{"formula": "Ir", "sg": "Fm-3m, No. 225", "case": "(210) cleavage, fracture between adjacent planes of atoms initially 0.86 Å apart", "xc": "r²SCAN", "density of broken bonds [per nm²]": 60.5, "longitudinal elastic stiffness along the plane's normal [GPa]": 690}